Hf2Zr2N3 (I4/mmm) was studied in optB86b-vdW (remark: doubtful: it includes the strain energy of another functional's geometry), where its ΔEf equals -1.73 eV atom⁻¹.
VPt5 (P4/mmm) was studied in r²SCAN+rVV10 (remark: doubtful: it includes the strain energy of another functional's geometry), where its ΔEf equals -0.29 eV atom⁻¹.